First-principles data

* 4H-SiC, pair made of F on the C site and vanadium on the Si site, 4H polytype, charge -1, spin 3/2, on the hexagonal site of Si and the quasi-cubic site of C, about Cs symmetry, nucleus: C with 4 Si at 1.88 to 1.93 Å, 3.45 Å from the atom with the most spin, mean of 2 alike: PBEsol on HSE06 geometries isotropic ¹³C hyperfine coupling constant 10.3 MHz, b(¹³C) (where A∥ = a + 2b) 1.37 MHz, spin density integrated over the atom's Voronoi cell 0.044 electrons